1. SrPt2S4 [P21/m]: r2SCAN energy separation between the two highest valence bands 0.00 eV
2. Ba2B10O17 [P-1]: r2SCAN energy separation between the two highest valence bands 0.01 eV
3. K2Ag2SrCl6 [C2/m]: r2SCAN+rVV10 energy separation between the two highest valence bands 0.09 eV
4. Cs3SrSn2Cl9 [P-3m1]: r2SCAN+rVV10 energy separation between the two highest valence bands 2.36 eV
5. BiAuBr6 [P-1]: r2SCAN+rVV10 energy separation between the two highest valence bands 0.01 eV
6. BiRhO3 [Pnma]: r2SCAN energy separation between the two highest valence bands 0.00 eV
7. Ba3SrBiO6 [R-3]: r2SCAN energy separation between the two highest valence bands 1.55 eV
8. Cs2TlGa3F12 [R-3m]: r2SCAN energy separation between the two highest valence bands 1.69 eV
9. Ba2CeBe2P4 [C2/m]: r2SCAN energy separation between the two highest valence bands 0.26 eV
10. Ag3HfF7 [Cm]: r2SCAN energy separation between the two highest valence bands 0.02 eV
11. HoPS4 [I41/acd]: r2SCAN energy separation between the two highest valence bands 0.00 eV
12. C18H16Br2N4 [P21/c]: r2SCAN+rVV10 energy separation between the two highest valence bands 0.00 eV
13. Ca4ZrN4 [P-1]: r2SCAN energy separation between the two highest valence bands 0.04 eV
14. SiTeCl [C2/m]: r2SCAN+rVV10 energy separation between the two highest valence bands 1.37 eV
15. NaTlBr2 [R-3m]: r2SCAN+rVV10 energy separation between the two highest valence bands 1.03 eV
16. calcium magnesium silicide (CaMgSi) [P4/nmm]: r2SCAN energy separation between the two highest valence bands 0.00 eV
17. K3(B12H12)Br [R-3m]: r2SCAN energy separation between the two highest valence bands 0.00 eV
18. magnesium scandium sulfide (MgSc2S4) [Pnma]: r2SCAN energy separation between the two highest valence bands 0.03 eV
19. Cs2BaCd2S4 [C2/m]: r2SCAN+rVV10 energy separation between the two highest valence bands 0.00 eV
20. K6H2ICl3 [C2/m]: r2SCAN+rVV10 energy separation between the two highest valence bands 0.01 eV
21. Sr2Ac3PaN6 [C2/m]: r2SCAN energy separation between the two highest valence bands 0.23 eV
22. BaScIO6 [P312]: r2SCAN energy separation between the two highest valence bands 0.10 eV
23. Rb2LiCuH4 [Fddd]: r2SCAN energy separation between the two highest valence bands 0.00 eV
24. BaCo2O4 [Pmmn]: r2SCAN+U energy separation between the two highest valence bands 0.00 eV
25. KI2 [I4/mmm]: r2SCAN+rVV10 energy separation between the two highest valence bands 0.04 eV
26. Cs2NaCaBr5 [Cmc21]: r2SCAN+rVV10 energy separation between the two highest valence bands 0.00 eV
27. C24H24N2O2 [P-1]: r2SCAN+rVV10 energy separation between the two highest valence bands 0.04 eV
28. BaGeSi3O9 [P-6c2]: r2SCAN energy separation between the two highest valence bands 0.12 eV
29. Ba2ThTiS6 [C2/m]: r2SCAN+rVV10 energy separation between the two highest valence bands 0.27 eV
30. RbWAsO6 [P312]: r2SCAN energy separation between the two highest valence bands 0.09 eV
31. Rb6ZnCl8 [R-3]: r2SCAN+rVV10 energy separation between the two highest valence bands 0.00 eV
32. Li2Ti2NiPdGa2 [P-4m2]: r2SCAN energy separation between the two highest valence bands 0.27 eV